formula	space group	functional	bulk elastic modulus [GPa]
ThNi2P2	Pnma	r²SCAN	152
monoclinic FeMoO₄F	#15	r2SCAN+U	40
tetragonal ordered Ta₇W₀.₅Mo₀.₅	#123	r²SCAN	213
Rb2Cd2(SO4)3	P213	r²SCAN	37
La5Si2Sb	I4/mcm	r²SCAN	52
monoclinic Y₆N₅F	#12	r²SCAN	150
C11H8CdClN3S	P-1	r2SCAN+rVV10	16
monoclinic Sb₂OSeS	#12	r2SCAN+rVV10	30
rhombohedral Eu₃Pd₂	#148	r²SCAN	39
orthorhombic Cs₂AgTaS₄	#70	r2SCAN+rVV10	19
Ba2B2O5	P21/c	r²SCAN	66
LiCo(SO4)(OH)	P21/c	r2SCAN+U	59
rhombohedral Sc₄Cu₂AuAl	#166	r²SCAN	96
triclinic TiV₁₅O₂₄	#1	r2SCAN+U	218
Mg2TaNb2O8	P-1	r²SCAN	177
tetragonal ZrRhPdZn	#119	r²SCAN	174